{"formula": "LiTl2MoCl6", "sg": "R-3m", "xc": "r2SCAN+U+rVV10", "field gradient Vzz (Li) [×10²¹ V/m²]": 0.029, "field gradient's asymmetry (Li)": 0.00, "quadrupole coupling size (Li) [MHz]": 0.028, "highest NQR line (Li) [MHz]": 0.014}
{"formula": "Ac2AgAu3", "sg": "Pmm2", "xc": "r²SCAN", "field gradient Vzz (Ag) [×10²¹ V/m²]": 13.6, "field gradient's asymmetry (Ag)": 0.04}